MoNa3N3 (space group Cc, No. 9) / r2SCAN / electronic contribution to the dielectric constant 4.59 / frequency of the lowest-lying optic mode at the zone centre 57 cm-1 / top of the phonon spectrum at Γ with the LO–TO correction applied 954 cm-1 / lowest polar transverse optical phonon frequency ωTO 57 cm-1 / birefringence in the static limit 0.674
tetragonal pentavanadium trisilicide(110) / r2SCAN / surface energy γ 2.77 J m⁻²